Computed values

## VSnS4 [Imma]
hybrid DFT (HSE06) results
calculated Eg: 0.0 eV

## TaO2, 2D sheet
PBE+U results
workfunction: 6.8 eV

## Hf2N [P42/mnm], -1.2% biaxial strain in the (110) plane
DFT-PBEsol results
lattice strain Δd/d0 of the (110) planes: 0.718 %

## PbSiP2 [R3m]
PBE+D3 results
remark: doubtful: it includes the strain energy of another functional's geometry
formation energy per atom: 0.0 eV per atom